Formula; Symmetry; Theory; Remark; Calculated bandgap energy [eV]; measured
C₄H₆N₄O₈; #2; HSE06; -; 5.2; -
CoScSn₃; #65; r2SCAN; -; 0.0; -
Sr2AlTaO6; P4/mmm; HSE06; -; 2.5; -
AgAsBa₂; #225; HSE06; -; 0.5; -
NaTl2SbS4; Pmn21; r2SCAN+rVV10; -; 1.4; -
BaS₂Y; #166; r2SCAN+rVV10; -; 0.0; -
Ga₄S₇Sn; #7; HSE06; -; 3.2; band gap = 3.1 eV (monoclinic)
RbSi; #142; r2SCAN; -; 1.5; -
CsSmTiS4; P21/m; HSE06; 4f levels left out; 3.1; -
O₁₂S₃Sb₂; #148; HSE06; -; 5.8; -
SbB3O6; C2; HSE06; -; 5.3; -
Na2Hf(PO4)2; P-3; HSE06; -; 6.9; -
PuHfO3; Pnma; HSE06; -; 1.3; -
Cl₃CuFRb₂; #38; HSE06; -; 3.3; -
C₂₅H₃₀Cl₂FeN₆O₈; #1; HSE06; -; 3.7; -
Sc₂SiZn₁₆; #160; r2SCAN; -; 0.0; -